Calculated properties

Calculations on tin hafnium titanium oxide (Sn2HfTiO6) in I4mm, No. 107 with PBEsol yield a cell volume per atom of 13.3 Å^3/atom.
With PET-OMat-S (machine-learned potential), we obtain for Ti3Nb2VN6 in Amm2 (+3% biaxial strain in the (001) plane, other dimensions held) a strain energy of 35.19 meV atom⁻¹ and a direction-averaged in-plane stress σ_ip (positive for tension) of 17.46 GPa.
With r2SCAN, we obtain for GeZrO4 in Cmmm a bulk modulus K of 228 GPa. Experiment gives GeZrO4 (I41/a) a bulk modulus of 238 GPa.
Calculations on strontium lead titanium oxide (SrPbTi2O6) in Pmm2, No. 25 with PBE (remark: doubtful) yield a harmonic average of the effective mass of holes over crystal directions of 1.455 m_0.
Calculations on BAlP2 in P-4m2, No. 115 (+4.5% shear deformation between [110] and [001]) with PBEsol yield a calculated VBM–CBM gap of 0.36 eV.
Calculations on α-Ga4GeO8 (+1% (010) biaxial strain) with PBEsol yield a maximum distance from Ga to its first-shell neighbors of 2.110 angstrom and a (010) out-of-plane strain of -0.635 %.
Calculations on BiNb2AsS4 in P-3m1, No. 164 with PBEsol (remark: doubtful: it includes the strain energy of another functional's geometry) yield an E_f of -0.82 eV per atom.
Calculations on titanium tantalum carbide (TiTaC2) in Fd-3m, No. 227 with PET-OMat-S (machine-learned potential) yield an E_f of -0.82 eV per atom.